Formula; Symmetry; Case; Method; Silver vacancy migration energy E_m (machine-learning interatomic potential) [eV]; Ag vacancy migration barrier for 3D diffusion (machine-learning potential) [eV]
Ag2BeCl4; No. 227; ion: Ag, by: vacancy; the learned potential PET-MAD (on structures that it relaxed and DFT didn't); 0.16; 0.16